Computed values

Q: What does r²SCANh give for cubic SnZn<sub>3</sub>Cd<sub>12</sub>S<sub>16</sub> (space group I-43m)?
A: The E<sub>f</sub> is -0.81 eV/atom.